Simulation summary

transition-state theory on optB88-vdW//r2SCAN+rVV10 run on bare (110) face of tungsten, pyrrole adsorbed, 1.13 nm² supercell, gas pressure 10 Pa (remark: not checked against measurements) finished: common logarithm of the fraction of sites occupied by the intact molecule at equilibrium at 250 °C, disregarding reactions = 0.0
transition-state theory on optB88-vdW//r2SCAN+rVV10 run on amorphous SiO2 with 4.1 OH per nm², RuO4 adsorbed on a full inhibitor layer of 2,2,6,6-tetramethyl-3,5-heptanedione (enol) (bound by Hthd + OH* → C11H19O2* + H2O; 1.4 per nm²), less one molecule per cell,, 1.45 nm² cell, gas at 10 Pa (remark: not checked against measurements; one patch of a glass that a learned potential made; the slab has a lower form; with estimated vibrations) finished: common logarithm of the fraction of sites occupied by the intact molecule at equilibrium at 250 °C, disregarding reactions = -6.0
transition-state theory on optB88-vdW//r2SCAN+rVV10 run on a-Si3N4 slab terminated by NH2 (4.3 nm⁻²) and NH (4.3 nm⁻²), triethylaluminium adsorbed, 1.16 nm² supercell, gas pressure 10 Pa (remark: not checked against measurements; one patch of a glass that a learned potential made; the slab has a lower form) finished: common logarithm of the fraction of sites occupied by the intact molecule at equilibrium at 250 °C, disregarding reactions = 0.0